Compound; Symmetry; Case; Functional; Remark; Result
TaSi₂; -; film with its surfaces parallel to the (001) planes, ~8 Å thick, outermost Si replaced by Ge; PBEsol; -; electronic DOS in a window of about ±0.2 eV centered on the Fermi energy 0.555 states/eV per atom
SnSb; -; (100) film, about 15 Å thick; PBEsol; doubtful; electronic DOS in a window of about ±0.2 eV centered on the Fermi energy 0.436 states/eV per atom
CaF2-type CoSi₂; -; (111) surface plane, slab thickness = 18.6 Å; LDA; -; electronic DOS in a window of about ±0.2 eV centered on the Fermi energy 0.485 states/eV per atom
NiCuAl; #156; (112̄0) surface plane, slab thickness = 4.0 Å; r²SCAN; -; electronic DOS in a window of about ±0.2 eV centered on the Fermi energy 0.700 states/eV per atom
ThGe₂; #63; (001) surface plane, slab thickness = 6.0 Å; PBEsol; doubtful; electronic DOS in a window of about ±0.2 eV centered on the Fermi energy 0.721 states/eV per atom
Fe; #225; (110) surface plane, slab thickness = 6.0 Å; PW91; doubtful; electronic DOS in a window of about ±0.2 eV centered on the Fermi energy 2.059 states/eV per atom
MnO; -; film with its surfaces parallel to the (001) planes, ~11 Å thick, outermost Mn replaced by Mg; PBEsol; -; "electronic DOS in a window of about ±0.2 eV centered on the Fermi energy 0.315 states/eV per atom; spin polarization near the Fermi level 37.47 %; largest on-site spin moment 4.218 μB"
CuMgS₂; #12; -; RPBE; -; "electronic DOS in a window of about ±0.2 eV centered on the Fermi energy 0.429 states/eV per atom; Fermi-surface average of v_F 4.433 10⁵ m/s"
Pt₂STe; #160; ultrathin sheet, 1L; LDA; -; electronic DOS in a window of about ±0.2 eV centered on the Fermi energy 0.545 states/eV per atom
LiMgPtSn; #216; (110) surface plane, slab thickness = 6.8 Å; PBEsol; -; electronic DOS in a window of about ±0.2 eV centered on the Fermi energy 0.393 states/eV per atom
TiTaC; #160; -; PBE; -; "electronic DOS in a window of about ±0.2 eV centered on the Fermi energy 0.671 states/eV per atom; Fermi-surface average of v_F 3.605 10⁵ m/s"
NbP; #187; (112̄0) surface plane, slab thickness = 11.6 Å; PBEsol; -; electronic DOS in a window of about ±0.2 eV centered on the Fermi energy 0.525 states/eV per atom
fluorite-type PtIn₂; -; -; PBEsol; -; "electronic DOS in a window of about ±0.2 eV centered on the Fermi energy 0.379 states/eV per atom; Fermi-surface average of v_F 11.38 10⁵ m/s"
PtAl; #123; (101) surface plane, slab thickness = 12.8 Å; LDA; -; electronic DOS in a window of about ±0.2 eV centered on the Fermi energy 0.281 states/eV per atom
Cd; -; film with its surfaces parallel to the (111) planes, ~13 Å thick, outermost Cd replaced by Sb; rSCAN; doubtful; electronic DOS in a window of about ±0.2 eV centered on the Fermi energy 0.425 states/eV per atom
Sc₂Pt₃Si₂; -; film with its surfaces parallel to the (010) planes, with a thickness of about 13 Å; LDA; -; electronic DOS in a window of about ±0.2 eV centered on the Fermi energy 0.420 states/eV per atom
MoRu; #187; -; PBE; -; "electronic DOS in a window of about ±0.2 eV centered on the Fermi energy 0.895 states/eV per atom; Fermi-surface average of v_F 5.185 10⁵ m/s"
Fe₂CoNi; #123; (110) surface plane, slab thickness = 5.4 Å; PBE; -; "electronic DOS in a window of about ±0.2 eV centered on the Fermi energy 1.127 states/eV per atom; spin polarization near the Fermi level -71.50 %; largest on-site spin moment 2.886 μB"
C54-TiSi₂; -; -; r²SCAN; -; electronic DOS in a window of about ±0.2 eV centered on the Fermi energy 0.338 states/eV per atom
TiTaCo₂Si₂; #31; (100) surface plane, slab thickness = 7.3 Å; PBE; -; electronic DOS in a window of about ±0.2 eV centered on the Fermi energy 1.083 states/eV per atom
NiZnSn2; -; (10-10) film, about 7 Å thick, with Ge for the outermost Sn; vdW-DF-C09; doubtful; electronic DOS in a window of about ±0.2 eV centered on the Fermi energy 0.424 states/eV per atom
bcc Ta; -; (001) surface plane, slab thickness = 14.8 Å; r²SCAN; -; electronic DOS in a window of about ±0.2 eV centered on the Fermi energy 0.913 states/eV per atom
Fe3Co; Cmmm; -; WC; -; "electronic DOS in a window of about ±0.2 eV centered on the Fermi energy 0.768 states/eV per atom; Fermi-surface average of v_F 3.464 10⁵ m/s; spin polarization near the Fermi level -10.20 %; largest on-site spin moment 2.541 μB"
NiAs-type CrTe; -; (101̄0) surface plane, slab thickness = 3.5 Å; LDA; -; "electronic DOS in a window of about ±0.2 eV centered on the Fermi energy 0.355 states/eV per atom; spin polarization near the Fermi level 62.40 %; largest on-site spin moment 4.073 μB"
Fe₂Co; #69; (100) surface plane, slab thickness = 5.7 Å; PBE; doubtful; electronic DOS in a window of about ±0.2 eV centered on the Fermi energy 1.065 states/eV per atom
RhCo; #12; -; LDA; -; "electronic DOS in a window of about ±0.2 eV centered on the Fermi energy 1.440 states/eV per atom; Fermi-surface average of v_F 2.660 10⁵ m/s; spin polarization near the Fermi level 7.99 %; largest on-site spin moment 1.567 μB"
TiTaRu₂; #123; (110) surface plane, slab thickness = 8.7 Å; PBEsol; doubtful; electronic DOS in a window of about ±0.2 eV centered on the Fermi energy 0.748 states/eV per atom
TiSi; -; film with its surfaces parallel to the (100) planes, ~11 Å thick, outermost Ti replaced by Ta; LDA (VWN); doubtful; electronic DOS in a window of about ±0.2 eV centered on the Fermi energy 0.638 states/eV per atom
Fe₃CoPdNi; #8; -; r²SCAN; -; "electronic DOS in a window of about ±0.2 eV centered on the Fermi energy 0.751 states/eV per atom; spin polarization near the Fermi level -66.23 %; largest on-site spin moment 3.004 μB"
ScAuGe; #129; (100) surface plane, slab thickness = 7.1 Å; PBEsol; -; electronic DOS in a window of about ±0.2 eV centered on the Fermi energy 0.716 states/eV per atom
ScIrSi₃; #107; (100) surface plane, slab thickness = 8.1 Å; LDA; -; electronic DOS in a window of about ±0.2 eV centered on the Fermi energy 0.416 states/eV per atom
CoNiSi₄; #166; (112̄0) surface plane, slab thickness = 7.5 Å; PBE; -; electronic DOS in a window of about ±0.2 eV centered on the Fermi energy 0.386 states/eV per atom